Computed values

Q: What does LAK on r²SCAN geometries give for an In atom (bonded to 6 O at 2.08 to 2.31 Å) in amorphous In-Ga-Zn oxide (In:Ga:Zn = 2:1:1) (defect-free, quenched sample 3) (remark: such values missed their lab check, which had only other elements; a learned potential made the glass)?
A: The quadrupole coupling C_Q of ¹¹⁵In is 139 MHz.

Q: What does LAK on r²SCAN geometries give for an In atom (bonded to 5 O; to 4 O without the defect; 3.65 Å from the defect) at an O vacancy holding one H (charge -1; as H on metal; the missing O was bonded to 1 In, 1 Ga and 1 Zn; nearest metals Zn at 1.6 Å, Ga at 2.1 Å, In at 2.7 Å, In at 3.6 Å and In at 3.7 Å) in low-density non-crystalline InGaZnO4 (mass density 5.24 g/cm³) (remark: such values missed their lab check, which had only other elements; a learned potential made the glass; metals trap two of the electrons, and in HSE06 such forms are almost never as stable as charge +1; includes a lasting rearrangement of the glass)?
A: The quadrupole coupling C_Q of ¹¹⁵In is 350 MHz.

Q: What does HSE06 on r²SCAN geometries give for an In atom (bonded to 5 O at 2.12 to 2.16 Å) (the lower in coupling of 2 such) in amorphous mixed oxide of indium, gallium and zinc in the atomic proportions 4:2:3 (defect-free, quenched sample 6) (remark: such values missed their lab check, which had only other elements; a learned potential made the glass)?
A: The quadrupole coupling C_Q of ¹¹⁵In is -135 MHz.

Q: What does LAK on r²SCAN geometries give for an In atom (bonded to 5 O; to 6 O without the defect; 3.08 Å from the defect) at an O vacancy holding two H (charge 0; as two H on metals; the missing O was bonded to 4 In; nearest metals In at 2.0 Å, In at 2.1 Å, In at 2.9 Å, In at 3.2 Å and In at 3.6 Å) in amorphous In2O3 (remark: such values missed their lab check, which had only other elements; a learned potential made the glass; the structure isn't a minimum in HSE06)?
A: The quadrupole coupling C_Q of ¹¹⁵In is -215 MHz.

Q: What does HSE06 on r²SCAN geometries give for an In atom (bonded to 6 O; to 4 O without the defect; 2.77 Å from the defect) at interstitial H (charge -1; as a hydroxyl; nearest metals Zn at 2.4 Å, Zn at 2.5 Å, In at 2.8 Å, In at 2.9 Å and In at 2.9 Å) in amorphous In-Ga-Zn oxide (In:Ga:Zn = 2:2:1) (remark: such values missed their lab check, which had only other elements; a learned potential made the glass; metals trap two of the electrons, and in HSE06 such forms are almost never as stable as charge +1; includes a lasting rearrangement of the glass)?
A: The quadrupole coupling C_Q of ¹¹⁵In is -359 MHz.

Task: estimate the r2SCAN meta-GGA result for an In atom (bonded to 5 O; to 6 O without the defect; 2.33 Å from the defect) at an O vacancy (charge 0; the missing O was bonded to 3 In; nearest metals In at 2.0 Å, In at 2.1 Å, In at 2.3 Å, In at 2.9 Å and Zn at 3.2 Å) in amorphous mixed oxide of indium, gallium and zinc in the atomic proportions 10:1:1 (remark: such values missed their lab check, which had only other elements; a learned potential made the glass; it may ionize in a larger cell).
Answer: quadrupole coupling C_Q of ¹¹⁵In -223 MHz and field-gradient asymmetry η 0.55

Q: What does r2SCAN meta-GGA give for an In atom (bonded to 6 O; to 5 O without the defect; 2.67 Å from the defect) at interstitial H (charge +1; as a hydroxyl; nearest metals In at 2.6 Å, In at 2.7 Å, In at 2.8 Å, In at 2.9 Å and In at 3.0 Å) in amorphous indium gallium oxide with an atomic In:Ga ratio of 3:1 (remark: such values missed their lab check, which had only other elements; a learned potential made the glass; includes a lasting rearrangement of the glass)?
A: The quadrupole coupling C_Q of ¹¹⁵In is -185 MHz and the field-gradient asymmetry η is 0.55.

Q: What does LAK on r²SCAN geometries give for an In atom (bonded to 5 O; 2.72 Å from the defect) at interstitial H (charge +1; as a hydroxyl; nearest metals In at 2.6 Å, In at 2.6 Å, In at 2.7 Å, Ga at 2.8 Å and Ga at 2.9 Å) in amorphous In-Ga-Zn oxide (In:Ga:Zn = 3:1:2) (remark: such values missed their lab check, which had only other elements; a learned potential made the glass)?
A: The quadrupole coupling C_Q of ¹¹⁵In is 211 MHz.